First-principles data

| formula | space group | system | method | remark | result |
|---|---|---|---|---|---|
| InSeO₃F | P1̄ | - | GGA-PBEsol | - | orientationally averaged effective hole mass (harmonic average) 1.817 m0 |
| MnAg₄Sn | R3m | - | GGA-PBEsol | - | near-Fermi-level density of states (DOS, window half-width ≈ 0.4 eV) 0.336 states/eV per atom; maximum spin magnetic moment on a single atom 4.414 Bohr magnetons |
| Sr₂FeNbO₆ | C2/m | -1.2% uniaxial strain along [010] | HISS | not the ground state | magnetic moment 0.50 μ_B/atom |
| Sr3Zn2Sn2 | Immm | +3% biaxial strain in the (001) plane | r²SCAN | - | volume 32.4 Å3/atom |